DFT results

In6Se5S (Cm), 2D sheet, 1-layer-thick film | MACE-MPA-0+D3(BJ) (machine-learned potential) | cleaving energy: 0.28 J m-2